With PBEsol on HSE06 geometries, we obtain for a boron–magnesium defect pair (B_{N}–Mg_{B}) in h-BN (at the measured lattice, charge 0, spin 1/2, about C1 symmetry, nucleus: B with 2 N at 1.42 to 1.47 Å and 1 B at 1.61 Å, 1.61 Å from the atom with the most spin, mean of 2 alike) a ¹¹B isotropic HFCC of -16.4 MHz, an axial part b of the boron-11 hyperfine tensor (where A∥ = a + 2b) of 3.39 MHz, a C_Q(¹¹B) of 3.71 MHz and a Voronoi atomic spin population ρ of 0.065 electrons.